Simulation summary

| Crystal | Space group | Case | Theory | Remark | Result |
|---|---|---|---|---|---|
| the reaction cyclo[CH(O)CH2CH2CHCHCH2CH2CH]* → cod* + O* on Rh(100) | - | cod: 1,5-cyclooctadiene | r2SCAN+rVV10//rev-vdW-DF2 | the same calculation in rev-vdW-DF2 missed its lab check | activation barrier from the adsorbed reactant 1.00 eV |
| a-HfO2 (6.7 OH/nm²) | - | Ti atom (in C9H21O3Ti; bonded to 3 O, and to 2 O of the surface) of the adsorbed product of the step O-H* + Ti(OiPr)4 → O-Ti(OiPr)3* + iPrOH, surface coverage 0.84 nm⁻² | HSE06 ΔSCF on r2SCAN+rVV10 geometries | not checked against measurements; one small patch, and a learned potential made the glass; the product may have lower forms; less sure for a transition metal in a compound | core-level Ti 2p3/2 binding-energy shift (relative to Ti bonded to 4 O in gaseous Ti(OiPr)4) -0.55 eV |
| surface reaction MoOCl4* + SiI3* → MoOCl3* + SiClI3* on the mixed Mo/Si-terminated (110) surface of tetragonal MoSi2 | - | - | RPBE//rev-vdW-DF2 | this method puts whole depositions too far uphill | reaction energy (each species adsorbed separately) -0.13 eV |
| amorphous In-Zn-O with In:Zn = 1:1 | - | Zn atom (bonded to 4 O; 3.70 Å from the defect) at interstitial H (charge -1; as a hydroxyl; nearest metals Zn at 2.6 Å, Zn at 2.6 Å, In at 2.7 Å, In at 2.7 Å and Zn at 3.0 Å) | r²SCAN | such values missed their lab check; a learned potential made the glass; it may ionize in a larger cell; metals trap two of the electrons, and in HSE06 such forms are almost never as stable as charge +1; includes a lasting rearrangement of the glass | quadrupole coupling C_Q of ⁶⁷Zn 27.2 MHz; field-gradient asymmetry η 0.51 |
| bare bixbyite In2O3(111) | - | surface In atom (bonded to 4 O, and to 2 F of the adsorbate; 1.0 Å below the adsorbate-free surface's top heavy atom) beside reacted MoF6 (split into F5MoO (with O from the slab, on In) and F (on In)), coverage 0.56 per nm² | PBEsol ΔSCF on r2SCAN+rVV10 geometries | its lab check passed, but had no case like this; its calibration, in a metal, may not carry over; other products may be lower | core-level In 3d5/2 binding energy (from the vacuum level of the adsorbate-free surface, calibrated to one measured line) 449.71 eV |
| perovskite SrHfO3 with 1 La for Sr and 1 Na for Sr in 8 formula units | - | lowest arrangement found, stress-free, space group Pm, pseudocubic axes a ≤ b ≤ c, single domain at 0 K and fixed strain | r2SCAN+rVV10 with PBEsol's Born charges and ε∞ | this method missed its lab check; its force constants are noisier than usual | mean static permittivity 27.5; static permittivity along a 26.6; static permittivity along b 27.8; static permittivity along c 28.1 |
| an O vacancy with 2 N in place of 2 O beside it near the interface of amorphous SiO2 on β-Ga2O3(-201) | - | 1.0 Å into the β-Ga2O3 from interface 1 | HSE | one site in one model | net spin moment (charge state +1) 1 μB; largest Hirshfeld spin of one atom, on N (charge state +1) 0.77 μB |
| H-rich nitride or polysilazane cluster SiH(NH2)2-H: Si-H bond cleavage by aqueous HF2⁻ | - | explicit solvation by 3 further H2O, 1 mol/L etchant, second pathway other than the lowest identified, proceeding associatively | PBE0-D3(BJ)/SMD//B3LYP-D4 | this method missed its lab check | Gibbs energy barrier at 25 °C (largest rise from the reactants or any minimum reached first) 96.8 kJ/mol |
| ordered Hf0.5Zr0.5O2 | #7 | Mn_Hf, polar orthorhombic phase, Hf and Zr in alternate (001) planes, charge 0, spin 3/2, about C1 symmetry, nucleus: O with 1 Mn at 1.85 Å and 2 Zr at 2.06 to 2.23 Å, 1.85 Å from the atom with the most spin | r2SCAN on HSE06 geometries | in a test radical the isotropic part was over 25% off the all-electron value | isotropic ¹⁷O hyperfine coupling a -2.76 MHz; axial ¹⁷O hyperfine coupling b (A∥ = a + 2b) 4.09 MHz |
| gaseous GaH2(OEt) | - | name: ethoxodihydridogallium | binary-encounter-Bethe (BEB) theory on Hartree-Fock orbitals with an ωB97M-V threshold | not checked against measurements | electron-impact ionization rate coefficient (Maxwellian electrons, kT = 2 eV) 1.8e-16 m³/s; electron-impact ionization rate coefficient (Maxwellian electrons, kT = 3 eV) 1.6e-15 m³/s |
| ruthenium aluminide | #221 | magnesium atoms randomly occupying ruthenium lattice sites, 6.1 defects per 100 lattice sites, i.e. 12% of the Ru sublattice, static lattice, directionally averaged | PBEsol + Kubo-Greenwood | - | residual resistivity 57.9 μΩ cm; residual resistivity per defect concentration 9.4 μΩ cm per % of sites |
| clean β-Si3N4(0001) surface | - | F atom (bonded to C; one of 6 alike) of intact adsorbed hexafluoroacetylacetone (enol), surface coverage 0.67 nm⁻² | r2SCAN ΔSCF on r2SCAN+rVV10 geometries | not checked against measurements; the surface is metastable, as it has a lower form; at best metastable, as a reacted form is lower | core-level F 1s binding-energy shift (relative to F bonded to C in gaseous Hhfac, a mean over 6 such atoms) -0.98 eV; initial-state part of the F 1s shift (relative to F bonded to C in gaseous Hhfac, a mean over 6 such atoms) 0.15 eV; final-state (screening) part of the F 1s shift (relative to F bonded to C in gaseous Hhfac, a mean over 6 such atoms) -1.13 eV |
| O vacancy in the near-interface region of amorphous Al2O3 on a single WSe2 layer | - | 1.7 Å into the amorphous Al2O3 from interface 1, total charge +2, reaction: H in the O vacancy + H on a nearby anion → the vacancy + H2 | r2SCAN+rVV10 + transition-state theory with a kT/h prefactor | one path at one site in one model; may include a change elsewhere in the stack; a higher saddle may be missing; an end point may not be fully relaxed; more than one step, with one saddle converged; not checked against measurements | log10 of the zero-point-corrected reverse rate per second (at 125 °C) -17.0; log10 of the zero-point-corrected reverse rate per second (at 400 °C) -4.5 |
| hydroxylated (0001) surface of hexagonal La2O3 with 10.0 OH groups per nm² | - | surface O atom (bonded to 3 La, and to Al of the adsorbate; 0.7 Å below the adsorbate-free surface's top heavy atom) beside the adsorbed product of the step O-H* + AlEt3 → O-AlEt2* + C2H6, surface coverage 0.83 nm⁻² | r2SCAN ΔSCF on r2SCAN+rVV10 geometries | its lab check passed, but had no case like this; one of several forms of this termination; the surface is metastable, as it has a lower form; the substrate's O line converged slowly; the product may have lower forms | initial-state part of the O 1s shift (relative to the substrate's own line) 0.12 eV |
| W | Pm-3n | K on W's site, the lowest of the inequivalent sites | r²SCAN | - | Bader charge of K 0.40 e; magnetic moment of K 0 μB; relaxation volume 5.7 Å³; shortest K-W distance 2.57 Å |
| amorphous phase of TiSi2O6 | - | one He atom, at one cell's bottleneck, in a ring of 3 Ti, 3 Si and 6 O atoms, centred 2.26 Å from the nearest atom of the undisturbed glass, closest contact He to O 2.40 Å, at the transition state | r2SCAN+rVV10 | a learned potential made the glass | Bader charge of He -0.03 e; largest displacement of an atom of the glass 0.14 Å; strain energy of the glass 0.03 eV |
| Si₂Ge≡Si• centre near the interface of SiO2 on Si0.75Ge0.25(110) pseudomorphically strained to Si | - | 0.8 Å into the Si0.75Ge0.25 from interface 2, total charge 0, reaction: Si-H → bare Si + H in a nearby bond | HSE | one path at one site in one model; the climb out of an intermediate well exceeds this barrier; more than one step, with one saddle converged; the products have a lower arrangement; this method missed its lab check | reverse barrier 0.64 eV |
| a shorted capacitor of tetragonal (P4mm) PbTiO3 (001) on SrO-ended SrRuO3(001) and under Ir(001) | - | 17 cation planes thick, ending in TiO2, cubic perovskite SrRuO3 and fcc Ir strained to fit the film, abrupt single-domain model, polarized away from the top interface, planes counted from the interface that the polarization points away from | r2SCAN+rVV10 | not checked against measurements | mean cation Bader charge in cation plane 7 2.30 e; mean cation Bader charge in cation plane 8 1.43 e; mean cation Bader charge in cation plane 9 2.30 e; mean cation Bader charge in cation plane 10 1.43 e; mean cation Bader charge in cation plane 11 2.30 e; mean cation Bader charge in cation plane 12 1.43 e |
| 4H-silicon carbide | #186 | (Ti_Si–C_Si) defect complex, 4H polytype, charge -1, spin 1/2, on the quasi-cubic site of Si and the quasi-cubic site of Si, about C1 symmetry, nucleus: Si with 4 C at 1.83 to 1.90 Å, 3.03 Å from the atom with the most spin | PBEsol on HSE06 geometries | the isotropic part lacks core polarization | isotropic ²⁹Si hyperfine coupling a -40.7 MHz; axial ²⁹Si hyperfine coupling b (A∥ = a + 2b) -0.40 MHz |
| SiCl4 adsorbed on Si-terminated TaSi2(10-12) precovered with 3.9 N(CH3)2 per nm² | - | 1.53 nm² cell | rev-vdW-DF2 | this method missed its lab check on clean surfaces | adsorption energy (negative if bound) -0.38 eV; change in adsorption energy from the clean surface (positive if weaker) 0.03 eV |
| the aqueous cleavage of the Ge-O bond of Ge(OGeH3)(OH)2-OGeH3 (a cluster model of GeO2) by OH⁻ | - | 3 further explicit waters, etchant at 1 mol/L, associative path | ωB97M-V/SMD//B3LYP-D4 | this method missed its lab check | gas-phase electronic part of the Gibbs energy barrier at 25 °C 62.4 kJ/mol; continuum solvation part of the Gibbs energy barrier at 25 °C -17.2 kJ/mol; zero-point part of the Gibbs energy barrier at 25 °C -6.1 kJ/mol; thermal enthalpy part of the Gibbs energy barrier at 25 °C -0.7 kJ/mol; entropic (-TΔS) part of the Gibbs energy barrier at 25 °C 0.0 kJ/mol |
| aluminum nitride | - | (Sc_Al–C_N) defect complex, most stable configuration of each charge state | HSE | not checked against measurements | lowest principal value of the elastic dipole (positive if it expands the crystal) (charge 0) 7.0 eV; middle principal value of the elastic dipole (positive if it expands the crystal) (charge 0) 17.3 eV; highest principal value of the elastic dipole (positive if it expands the crystal) (charge 0) 17.3 eV |
| In-Ga-Zn oxide (amorphous, 1:3:6 metal atomic ratio) | - | O atom (neighbours Ga at 1.90 Å (which has 4 O), Zn at 1.97 Å (4 O), Zn at 2.02 Å (4 O), Zn at 2.09 Å (4 O); 1.88 Å from the defect) at an O vacancy (charge +2; the missing O was bonded to 1 Ga and 2 Zn; nearest metals Zn at 1.8 Å, Ga at 2.4 Å, Zn at 2.5 Å, Zn at 2.7 Å and Ga at 2.8 Å) | r²SCAN | such values missed their lab check; a learned potential made the glass; includes a lasting rearrangement of the glass; the sign means little, as η is near 1 | quadrupole coupling C_Q of ¹⁷O -2.75 MHz; field-gradient asymmetry η 0.82 |
| the reaction NH3* + Cl* → NH2* + HCl* on Al-terminated D023-ZrAl3(110) | - | - | harmonic transition-state theory on RPBE//rev-vdW-DF2 | - | log10 of the forward rate constant in s⁻¹ (200 °C, per site at unit coverages) -2.7; log10 of the forward rate constant in s⁻¹ (300 °C, per site at unit coverages) -0.1; log10 of the forward rate constant in s⁻¹ (400 °C, per site at unit coverages) 1.7; log10 of the backward rate constant in s⁻¹ (300 °C, per site at unit coverages) 6.8 |